Computed values

Ag2BaSnTe4 (I222, #23) by r²SCAN → density 5.87 g/cm³, cohesive energy 3.17 eV/atom, states at Fermi level 0.02 per eV per atom
Sr2FeCrO6 (C2/m, #12) by r²SCAN+U → density 5.48 g/cm³, energy above competing phases 70 meV/atom, states at Fermi level 0.08 per eV per atom
URhPtAlSi (P4/nmm, #129) by r²SCAN → density 11.19 g/cm³, cohesive energy 5.98 eV/atom, states at Fermi level 0.788 per eV per atom
CrVMoO7 (R3, #146) by r²SCAN+U → density 3.05 g/cm³, energy above competing phases 10 meV/atom
TlAu(CN)2 (R-3m) by r²SCAN → density 5.42 g/cm³, energy above competing phases 286 meV/atom, cohesive energy 4.79 eV/atom
K2ZnMn2O7 (P-42_1m, #113) by r²SCAN+U → density 3.17 g/cm³, energy above competing phases 104 meV/atom
monoclinic wolframite-type CuWO4 (P2/c, #13) by r²SCAN → density 7.94 g/cm³, energy above competing phases 13 meV/atom, cohesive energy 5.65 eV/atom; vs experiment: CuWO4 (P-1): density = 7.5 g/cm³ (298 K)
MnP2O6 (C2/c) by r²SCAN+U → density 3.24 g/cm³; vs experiment: MnP2O6 (amorphous): density = 2.92 g/cm³ (melt-quenched glass)
Ba2NiTiS4 (Fddd) by GGA-PBE → density 4.30 g/cm³, energy above competing phases 55 meV/atom, cohesive energy 4.82 eV/atom
AcRu2As2 (I4/mmm) by r²SCAN+rVV10 → density 9.65 g/cm³, cohesive energy 5.51 eV/atom, states at Fermi level 0.594 per eV per atom
B2 NiBe by GGA-PBEsol → density 6.52 g/cm³, states at Fermi level 0.57 per eV per atom; vs experiment: density = 6.252 g/cm³ (X-ray density)
Pd2SeS4 (Cmcm, #63) by r²SCAN+rVV10 → density 5.09 g/cm³, energy above competing phases 66 meV/atom, cohesive energy 3.64 eV/atom
RbPdCrF6 (Pnma) by r²SCAN+U → density 4.35 g/cm³, energy above competing phases -1 meV/atom
Zr5AlSn3 (P6_3/mcm, #193) by GGA-PBE → density 7.14 g/cm³, energy above competing phases -35 meV/atom, cohesive energy 5.48 eV/atom, states at Fermi level 0.69 per eV per atom
Ca2ZrBr6 (P21/m) by r²SCAN+rVV10 → density 4.02 g/cm³, energy above competing phases 56 meV/atom, cohesive energy 4.13 eV/atom
MoOsB (Pnma, #62) by GGA-PBE → density 13.61 g/cm³, energy above competing phases 250 meV/atom, cohesive energy 7.08 eV/atom, states at Fermi level 0.77 per eV per atom
NaBeN (R-3m, #166) by r²SCAN+rVV10 → density 2.15 g/cm³, energy above competing phases 192 meV/atom, cohesive energy 3.85 eV/atom, states at Fermi level 0.27 per eV per atom
SrPtSbF (P4/nmm, #129) by r²SCAN → density 8.34 g/cm³, energy above competing phases 106 meV/atom, cohesive energy 4.74 eV/atom, states at Fermi level 0.39 per eV per atom
Hf2OsPtSb2 (I-42d, #122) by rev-vdW-DF2 → density 12.90 g/cm³, energy above competing phases -48 meV/atom
yavapaiite (KFe(SO4)2) by r²SCAN+U → density 2.88 g/cm³; vs experiment: density = 2.92 g/cm³ (yavapaiite, calculated from X-ray cell)
ScCuSn (P6_3mc, #186) by GGA-PBE → density 6.48 g/cm³, cohesive energy 4.15 eV/atom, states at Fermi level 0.18 per eV per atom
chalcopyrite LiInSe2 by GGA-PBE → density 4.29 g/cm³, cohesive energy 3.17 eV/atom; vs experiment: LiInSe2 (orthorhombic, Pna21): density = 4.47 g/cm³
La2GaI2 (R-3m, #166) by r²SCAN+D3 → density 5.39 g/cm³, energy above competing phases 117 meV/atom, states at Fermi level 0.48 per eV per atom
AcAuSn (P6_3mc, #186) by r²SCAN+rVV10 → density 10.53 g/cm³, cohesive energy 4.64 eV/atom, states at Fermi level 0.211 per eV per atom
RaBaFe2O5 (Immm) by r²SCAN → density 6.91 g/cm³, energy above competing phases 79 meV/atom, cohesive energy 5.21 eV/atom
LiMnO2 (Pnma, #62) by r²SCAN+U+rVV10 → density 4.33 g/cm³; vs experiment: LiMnO2 (orthorhombic, Pmmn): density = 4.2 g/cm³
Ca2CrMoO6 (P21/c) by r²SCAN → density 4.80 g/cm³, cohesive energy 5.79 eV/atom, states at Fermi level 0.272 per eV per atom
Sc2Be3Ga (R-3m) by r²SCAN → density 3.71 g/cm³, energy above competing phases 140 meV/atom, cohesive energy 3.96 eV/atom, states at Fermi level 0.74 per eV per atom
HfSCl (Pmmn, #59) by r²SCAN → density 6.01 g/cm³, energy above competing phases 27 meV/atom, cohesive energy 5.41 eV/atom, states at Fermi level 0.33 per eV per atom
Tl3Sb2O4F (Cm, #8) by vdW-DF-cx → density 7.50 g/cm³, energy above competing phases 38 meV/atom
TiMnAu (P4/nmm, #129) by r²SCAN → density 10.25 g/cm³, cohesive energy 4.12 eV/atom, states at Fermi level 0.48 per eV per atom
TlBiO2 (C2/c, #15) by r²SCAN → density 8.43 g/cm³, cohesive energy 3.56 eV/atom